crystal, space group, system, method, density of states within about 0.4 eV of the Fermi level [states/eV per atom]
rhombohedral Sc4Pt3Ga, "R-3m, rhombohedral", "In substitutional on Ga, sublattice concentration 1/4", r2SCAN meta-GGA, 0.569